DFT results

Q: What does DFT (r2SCAN) give for Ag4V3CoO8 in C2/m, monoclinic?
A: The net magnetic moment μ is 0.50 μB per atom.